rev-vdW-DF2 predicts that the band of the scissor of SiH2 bonded to two Si (one mode per cell) at the reacting site after the step Si2H6(g) → Si2H5* + H* (at the two atoms of one dimer (bare Si and bare Si)) on Si(001)-(2×1) slab with the remaining surface sites passivated by hydrogen (cell area 2.4 nm²) (remark: not checked against measurements; the product may have lower forms) has an infrared intensity per cell for polarization perpendicular to the surface of 11 km/mol.
DD-PBE0 on HSE06 geometries predicts that F on O's site next to a vacancy of Zn in wurtzite ZnO [P63mc] (charge +1, spin 1, about Cs symmetry, nucleus: Zn with 4 O at 1.94 to 2.01 Å, 2.01 Å from the atom with the most spin, mean of 2 alike, the higher in isotropic coupling's size of 2 such) (remark: the isotropic part lacks core polarization) has an isotropic part of the zinc-67 hyperfine coupling of -9.56 MHz and a ⁶⁷Zn anisotropic hyperfine constant b (A∥ = a + 2b) of -0.96 MHz.
scalar-relativistic LDA predicts that a neutral Zn atom interacting with a second neutral Zn atom in vacuum (lowest state found, referenced to the free atoms) (remark: not checked against measurements) has a pair interaction energy at an interatomic distance of 0.25 Å of 9287.3 eV, a pair interaction energy at an interatomic distance of 0.3 Å of 6064.1 eV, a pair interaction energy at an interatomic distance of 0.35 Å of 4097.8 eV, a pair interaction energy at an interatomic distance of 0.4 Å of 2756.7 eV, a pair interaction energy at an interatomic distance of 0.45 Å of 1915.6 eV and a pair interaction energy at an interatomic distance of 0.5 Å of 1377.8 eV.
DFT (PBEsol) predicts that polar orthorhombic (Pca21) Hf0.5Zr0.5O2 with Y on 12.5% of the cation sites and W on 6.25% of the cation sites (stress-free, one quasi-random Hf13Zr13Y4W2O64 cell) (remark: not checked against measurements) has a B_VRH of 187 GPa and a shear modulus (Voigt–Reuss–Hill average) of 94 GPa.